Crystal & Symmetry & Case & Functional & Remark & Mean atomic volume [Å³/atom] \\
\hline
Mg3SSeTe & Cm & - & SevenNet-0 (machine-learned potential) & - & 27.7 \\
GeSiSn2 & Pmm2 & +0.75% biaxial strain parallel to (001) & LDA & - & 26.6 \\
CoRh4 & C2/m & - & HSE06 & doubtful & 13.4 \\
Ru3ScTa2 & P4/mmm & - & PBEsol & - & 15.6 \\